Computed values

HSE06 run on Cu2W3Ta (Cmmm, orthorhombic), uniaxial strain ∥ [010]: -3% finished: electronic DOS in a window of about ±0.2 eV centered on the Fermi energy = 0.525 states/eV per atom, E_strained − E_unstrained = 10.07 meV/atom, uniaxial stress σ (positive in tension) = -7.728 GPa
TM run on RhFe2Zr3 (P4/mmm, tetragonal) finished: electronic DOS in a window of about ±0.2 eV centered on the Fermi energy = 0.589 states/eV per atom, degree of spin polarisation around E_F = 43.80 %, maximum local spin moment = 0.928 μB
LAK run on Al4Ag5 (Immm, orthorhombic), (010)-plane biaxial strain: -1.2% finished: electronic DOS in a window of about ±0.2 eV centered on the Fermi energy = 0.315 states/eV per atom
TM run on Pd2RuMg3Si3 (P-62m, hexagonal) finished: electronic DOS in a window of about ±0.2 eV centered on the Fermi energy = 0.439 states/eV per atom
LDA run on NiTiGe (P-62m, hexagonal), under 20 GPa pressure finished: electronic DOS in a window of about ±0.2 eV centered on the Fermi energy = 0.630 states/eV per atom
PBEsol run on HfTa2CrC3 (R3m) finished: electronic DOS in a window of about ±0.2 eV centered on the Fermi energy = 0.673 states/eV per atom
LDA run on AgCu4Ir (P3m1, trigonal), uniaxial strain ∥ [11-20]: +1% (remark: doubtful: the average over energy may be far from the value at the Fermi level itself, and can even change the other way) finished: electronic DOS in a window of about ±0.2 eV centered on the Fermi energy = 0.497 states/eV per atom
r²SCAN+SOC run on NbTi2Ge2 (P4/mbm, tetragonal) finished: electronic DOS in a window of about ±0.2 eV centered on the Fermi energy = 0.476 states/eV per atom
rSCAN run on Ni2AgCuAl6 (P3m1) finished: electronic DOS in a window of about ±0.2 eV centered on the Fermi energy = 0.189 states/eV per atom
LDA run on MgZnSiAl2 (I4mm, tetragonal) finished: electronic DOS in a window of about ±0.2 eV centered on the Fermi energy = 0.309 states/eV per atom
HSE06 run on GaGeBi2 (Fm-3m, cubic) (remark: doubtful) finished: electronic DOS in a window of about ±0.2 eV centered on the Fermi energy = 0.560 states/eV per atom, ⟨v_F⟩ = 11.28 10⁵ m/s
PBEsol run on AgPd8 (I4/mmm, tetragonal), under biaxial strain of +3.6% in the (001) plane, other dimensions fixed finished: electronic DOS in a window of about ±0.2 eV centered on the Fermi energy = 1.993 states/eV per atom, E_strained − E_unstrained = 43.03 meV/atom, mean in-plane stress σ_∥ (positive = tensile) = 11.62 GPa
vdW-DF-cx run on alpha′-InAg3 (Pm-3m, cubic), uniaxial strain ∥ [110]: -1.2% finished: electronic DOS in a window of about ±0.2 eV centered on the Fermi energy = 0.296 states/eV per atom, ⟨v_F⟩ = 12.24 10⁵ m/s, E_strained − E_unstrained = 0.558 meV/atom, uniaxial stress σ (positive in tension) = -0.890 GPa
SCAN+rVV10 run on V2Nb2Si3 (C2/m, monoclinic) finished: electronic DOS in a window of about ±0.2 eV centered on the Fermi energy = 0.609 states/eV per atom
PBEsol run on Mn7Fe2 (P-62m, hexagonal) finished: electronic DOS in a window of about ±0.2 eV centered on the Fermi energy = 1.343 states/eV per atom
HISS run on L12 Pt3Sn (Pm-3m), +1.8% shear strain between [110] and [001] finished: electronic DOS in a window of about ±0.2 eV centered on the Fermi energy = 0.216 states/eV per atom, ⟨v_F⟩ = 4.184 10⁵ m/s, E_strained − E_unstrained = 1.602 meV/atom, shear stress = 1.768 GPa
PBEsol run on PtCoSi (P63/mmc, hexagonal) finished: electronic DOS in a window of about ±0.2 eV centered on the Fermi energy = 0.582 states/eV per atom
HSEsol+SOC run on Hf3Ge2 (P4/mbm, tetragonal), (001)-plane biaxial strain: -2.4% finished: electronic DOS in a window of about ±0.2 eV centered on the Fermi energy = 0.471 states/eV per atom
LDA run on TcCsCl6 (R-3m, rhombohedral) finished: electronic DOS in a window of about ±0.2 eV centered on the Fermi energy = 1.228 states/eV per atom
SG4 run on CuAg8 (C2/m, monoclinic) finished: electronic DOS in a window of about ±0.2 eV centered on the Fermi energy = 0.254 states/eV per atom
HSE06 run on Ga2Ag2ScSr (P-3m1, trigonal), uniaxial strain ∥ [0001]: +2.25% finished: electronic DOS in a window of about ±0.2 eV centered on the Fermi energy = 0.377 states/eV per atom, E_strained − E_unstrained = 3.280 meV/atom, uniaxial stress σ (positive in tension) = 2.006 GPa
PBEsol run on silver indium telluride (AgInTe2) (P3m1, trigonal), (0001)-plane biaxial strain: +0.8% finished: electronic DOS in a window of about ±0.2 eV centered on the Fermi energy = 0.172 states/eV per atom, ⟨v_F⟩ = 2.881 10⁵ m/s, E_strained − E_unstrained = 1.058 meV/atom, mean in-plane stress σ_∥ (positive = tensile) = 0.627 GPa
rSCAN run on CrB-type niobium monoboride, (001)-plane biaxial strain: +0.75% finished: electronic DOS in a window of about ±0.2 eV centered on the Fermi energy = 0.239 states/eV per atom, ⟨v_F⟩ = 5.974 10⁵ m/s, E_strained − E_unstrained = 2.216 meV/atom, mean in-plane stress σ_∥ (positive = tensile) = 4.207 GPa
r2SCAN run on PtPd4Mg5 (P4/mmm, tetragonal) (remark: doubtful) finished: electronic DOS in a window of about ±0.2 eV centered on the Fermi energy = 0.254 states/eV per atom